Calculated properties

With HSE06 ΔSCF on r2SCAN+rVV10 geometries, we obtain for a Cl atom (in Cl4H2NSi2; bonded to Si; Cl-Si 2.03 Å; one of 3 alike) of the adsorbed product of the step O-Si(SiCl3)Cl2* + NH3 → O-Si(SiCl3)Cl(NH2)* + HCl (earlier: Si2Cl6 binds at O-H and loses Cl as HCl; SiCl3 = trichlorosilyl) on (101) surface of α-cristobalite SiO₂ with a single-silanol density of 4.9 nm⁻² (adsorption density 0.61 nm⁻²) (remark: not checked against measurements; the product may have lower forms) a Cl 2p3/2 core-level shift with respect to Si-bound Cl in gaseous Si₂Cl₆ of -0.32 eV.